First-principles data

MgMnO(PO4) in Cc | r2SCAN+U | mean combined spin moment of each Mn atom and the polarization it induces: 4 μB
GaCoTeO6 in C2/c, No. 15 | r2SCAN+U | mean combined spin moment of each Co atom and the polarization it induces: 4 μB
MnTl3K3O8 in R-3m, No. 166 | DFT-r2SCAN | mean combined spin moment of each Mn atom and the polarization it induces: 3 μB
FeAgCsF6 in Pnma, No. 62 | r2SCAN+U | mean combined spin moment of each Ag atom and the polarization it induces: 1 μB | mean combined spin moment of each Fe atom and the polarization it induces: 5 μB
CuLaSrO4 in I4mm, No. 107 | DFT-r2SCAN | mean combined spin moment of each Cu atom and the polarization it induces: 1.2 μB
ZnAg2SrF8 in P-1, No. 2 | DFT-r2SCAN | mean combined spin moment of each Ag atom and the polarization it induces: 1 μB
CrVB4 in Immm, No. 71 | DFT-r2SCAN (remark: With all its spins parallel, the crystal lies 0.27 meV per spin above this order in r2SCAN, which is far less than in the model. So its spins don't follow the model, and none of these values can be relied on) | mean combined spin moment of each V atom and the polarization it induces: 0.64 μB | mean combined spin moment of each Cr atom and the polarization it induces: 1.93 μB
4H-SrMnO3 in P63/mmc | DFT-r2SCAN | mean combined spin moment of each Mn atom and the polarization it induces: 2.86 μB
GdPSeS3 in P2_1/m, No. 11 | r2SCAN+rVV10 (remark: Some of its fitted couplings may be false, so none of these values can be relied on) | mean combined spin moment of each Gd atom and the polarization it induces: 7 μB
Pd5Rh4V4 in I4/m, No. 87 | DFT-r2SCAN | mean combined spin moment of each V atom and the polarization it induces: 0.84 μB
Fe2CuCl8 in C2/m, No. 12 | r2SCAN+U+rVV10 | mean combined spin moment of each Cu atom and the polarization it induces: 1 μB | mean combined spin moment of each Fe atom and the polarization it induces: 5 μB
MnBr4 in C2/c, No. 15 | DFT-r2SCAN | mean combined spin moment of each Mn atom and the polarization it induces: 3.01 μB
Ga2AlVO6 in C2/c | DFT-r2SCAN | mean combined spin moment of each V atom and the polarization it induces: 1.91 μB
strontium manganate(VI) in P2_1/c, No. 14 | r2SCAN+U | mean combined spin moment of each Mn atom and the polarization it induces: 1 μB
K2GeVF6 in P-1 | r2SCAN+U | mean combined spin moment of each V atom and the polarization it induces: 3 μB
NiCoBaP2 in I-4m2, No. 119 | DFT-r2SCAN (remark: With all its spins parallel, the crystal lies 2.5 meV per spin above this order in r2SCAN, which is far less than in the model. So its spins don't follow the model, and none of these values can be relied on) | mean combined spin moment of each Co atom and the polarization it induces: 1.72 μB